Simulation summary

compound; space group; case; theory; remark; result
the reactant complex of the gas-phase protolysis WF6 + (CH3)3CNH2 → W((CH3)3CNH)F5 + HF; -; singlet; ωB97X-D3(BJ); -; "S − S(separated reactants) at 298 K and 1 bar -171.7 J/(mol K); Hirshfeld charge of the first reactant fragment -0.28 e"
amorphous oxide of Ga and Zn in the atomic ratio 5:1; -; "O atom (bonded to 3 Ga and 1 Zn; to 3 Ga without the defect; 2.60 Å from the defect) at an O vacancy holding two H (charge +2; as one H on metal and a hydroxyl; the missing O was bonded to 2 Ga and 2 Zn; nearest metals Ga at 1.8 Å, Zn at 2.2 Å, Ga at 2.3 Å, Zn at 2.5 Å and Ga at 3.2 Å)"; r2SCAN; "such values missed their lab check; a learned potential made the glass; the sign means little, as η is near 1"; "C_Q (e²qQ/h) of ¹⁷O 2.25 MHz; electric-field-gradient (EFG) asymmetry η 0.99"
4H-SiC; P6_3mc; complex of O substituting for C and P substituting for C, 4H polytype, charge +1, on the C site with 4 Si at 1.89 Å, atom: P with 4 Si at 2.16 to 2.24 Å, part of the defect; r2SCAN ΔSCF; such values missed their lab check, which had only other elements; "P 2p core-level binding energy shift relative to substitutional P on the Si site in charge state +1 -3.02 eV; initial-state term of ΔEB(P 2p) (reference: P on the Si site, defect charge +1) -2.85 eV; final-state component of the P 2p CLS (vs. P_Si with q = +1) -0.17 eV"
perovskite SrTiO3 with 1 Hf for Ti in 4 formula units; -; stress-free, space group P1, pseudocubic axes a ≤ b ≤ c; r2SCAN+rVV10; "not checked against measurements; its symmetry isn't settled; omits the quantum motion that keeps real SrTiO3 non-polar; includes local shifts around the defects"; "average a-axis polar displacement of titanium atoms 0.024 angstrom; average polar displacement of Ti along b 0.023 angstrom; average polar displacement of Ti along c 0.080 angstrom"
zinc-blende BP; -; Cr substituting for B; r2SCAN; this charge state isn't settled; Bader charge of the Cr atom in charge state -1 0.69 e
cubic GaP; F-43m; Ni_i at the 30° P-core Shockley partial, Burgers vector 1/6⟨112⟩, line along ⟨110⟩, glide plane (111), core structure: glide set, with its core atoms paired along the line, one defect per 15.4 Å of line; r2SCAN; -; "dNN(Ni), bulk, q = 0 2.26 angstrom; Lowdin charge of Ni, bulk defect in charge state 0 0.52 e; defect-induced volume change upon relaxation in the bulk, charge 0 6.0 Å³"
glassy InGaZnO4; -; "O atom (bonded to 2 In and 1 Ga; 3.83 Å from the defect) at interstitial H (charge -1; as H on metal; nearest metals Zn at 1.7 Å, Ga at 1.7 Å, Ga at 3.1 Å, In at 3.4 Å and In at 3.4 Å)"; r2SCAN; "such values missed their lab check; a learned potential made the glass; usually not the lowest form at this charge; includes a lasting rearrangement of the glass"; "C_Q (e²qQ/h) of ¹⁷O 5.19 MHz; electric-field-gradient (EFG) asymmetry η 0.30"
amorphous SiO2 with 4.1×10¹⁴ OH/cm²; -; "reaction O-H* + MoO2Cl2 → O-MoO2Cl* + HCl at a full inhibitor layer of pyridine (bound by pyridine → pyridine*; 2.1 per nm²), less one molecule per cell,, 10 Pa gas pressure, 1.45 nm² cell"; transition-state theory on HSE06-D3(BJ)//r2SCAN+rVV10; "not checked against measurements; one patch of a glass that a learned potential made; the slab has a lower form; with estimated vibrations"; "Ea(from adsorbed state, 400 °C) in the Arrhenius rate law 0.89 eV; log10 of the rate constant from the adsorbed state in s⁻¹ at 400 °C 6.6; lg(k_rev/s⁻¹), T = 400 °C 11.6; log10 of the reaction probability per surface collision at 400 °C -3.2"
amorphous oxide of In and Ga in the atomic ratio 2:1; -; "In atom (bonded to 5 O and 1 H; to 6 O without the defect; 2.02 Å from the defect) at an O vacancy holding one H (charge -1; as H on metal; the missing O was bonded to 2 In and 1 Ga; nearest metals In at 1.8 Å, In at 2.2 Å, Ga at 2.9 Å, Ga at 3.2 Å and Ga at 3.2 Å)"; LAK on r2SCAN geometries; "such values missed their lab check, which had only other elements; a learned potential made the glass; it may ionize in a larger cell; metals trap two of the electrons, and in HSE06 such forms are almost never as stable as charge +1"; ¹¹⁵In quadrupolar coupling constant C_Q -228 MHz
Mo(110), with half a layer of O in threefold hollows (2×1); -; "N atom (in C9H17N2Zr; bonded to 2 C and Zr) of reacted ZrCp(NMe2)3 (split into C9H17N2Zr (on Mo and O) and C2H6N (on Mo)), coverage 0.89 per nm²"; r2SCAN ΔSCF on r2SCAN+rVV10 geometries; "its lab check passed, but had no case like this; other products may be lower"; N 1s binding energy (referenced to the Fermi level, calibrated to one measured line) 397.92 eV
wurtzite AlN co-doped with Mg (16.7% of cation sites) and Sn (16.7% of cation sites); -; no applied stress, one SQS realization with cell contents Al32Mg8Sn8N48; r2SCAN+rVV10; -; "effective coordination number (ECN) of N 3.8; average bond length of N 1.939 angstrom"
(O2)_i in amorphous In–Ga–Zn–O (In:Ga:Zn = 3:2:1); -; site bordering a void, geometry at charge 0: spin-triplet O2, both O atoms without metal bonds; DD-PBE0; "a learned potential made the glass; not checked against measurements, and a related check on crystals missed; one site in one model; includes a lasting rearrangement of the glass"; effective two-electron correlation energy (U_eff) -0.51 eV
Al in place of one Ru atom 4.2 Å below the Al/Ru-terminated RuAl(110) surface; -; -; BEEF-vdW on rescaled rev-vdW-DF2 geometries; the same calculation in rev-vdW-DF2 missed its lab check on pure metals; Al_Ru defect formation energy with chemical potentials from solid Al and solid Ru 0.29 eV
gaseous Ir(iPr-amd)⁻; -; doublet, rearranged, anion of: (N,N'-diisopropylacetamidinato)iridium; PBE0-D3(BJ)//ωB97X-D3(BJ); a ground state's spin is unsure; ΔE_elec (quartet − doublet) 0.01 eV
cubic TaC; Fm-3m; shear displacement of 1/2[1-10] across the (111) slip plane; LDA on r2SCAN geometries; not checked against measurements; unstable SFE with out-of-plane relaxation only 2926 mJ/m²
Y–O bond cleavage in YCl2(H2O)-OY(OH)2(H2O) (a cluster model of Y2O3) by HF in aqueous solution; -; 3 additional explicit waters, etchant concentration 1 mol/L, via initial coordination of the entering group to the metal; ωB97M-V/C-PCM//B3LYP-D4; "this method missed its lab check; the metal has fewer neighbors than in many solids, so may react far more easily than its film; the metal may hold too few waters; ωB97M-V's barriers on metals are below measured ones; forms with a further bridge, which can be much lower, were left out"; "ΔG‡ at 25 °C (maximum rise in G from the reactants or any prior minimum) 80.1 kJ/mol; log10(k_Eyring/s⁻¹) per bond at 25 °C with 1 mol/L etchant -1.2"